Computed values

According to r2SCAN+rVV10, the etch step (*Si)2(*SiI)SiI + I(g) → (*Si)2SiI2 + *SiI• (I• breaking the Si-Si dimer bond) on (2×1) Si(100) with I on every dimer atom, one each (surface unit cell of 1.18 nm²) (remark: includes the strain of a crowded layer; without the halogen atom's spin-orbit coupling) has a zero-point correction to the adsorption energy before reaction of 0.01 eV.

According to LAK + Landauer transport, Zn replacing Ti at the (011) twin boundary of C54-type TiSi2 (0.88 solute atoms per square nanometre, a-axis shortest, c-axis longest) (remark: the same calculation in r2SCAN missed its lab check on pure metals' clean boundaries; may not be converged) has a specific resistance added to the clean boundary's of 0.377 fΩ m², a specific resistance of 1.19 fΩ m², a mean electron reflection probability of 42.3 % and a Landauer conductance per area of 0.3551 ×10¹⁵ S/m².

According to HSE06, the Ti–C complex (Ti_Ga–C_O) in monoclinic Ga2O3 (ground-state structure at each charge state q) (remark: the pair may not be bound; not checked against measurements) has a lowest principal value of the elastic dipole (positive if it expands the crystal) (charge +3, Fermi level at the valence band top) of 0.4 eV, a middle principal value of the elastic dipole (positive if it expands the crystal) (charge +3, Fermi level at the valence band top) of 12.4 eV and a highest principal value of the elastic dipole (positive if it expands the crystal) (charge +3, Fermi level at the valence band top) of 19.7 eV.

According to harmonic transition-state theory on rev-vdW-DF2, Mo(C6H6)(CO)3* dissociation into Mo(CO)3* and C6H6* on O-precovered Mo(110) (11.4 O/nm²) (1.75 nm² surface supercell) (remark: this method missed its lab check on clean surfaces' barriers; the layer has a lower arrangement that the search missed; the surface itself rearranges; the layer rearranges into a higher form than its reference, and a lower one may exist; only an estimate, as no saddle converged) has a log10 of the reaction probability per collision from the gas (300 °C, if the layer doesn't block it) of -12.9.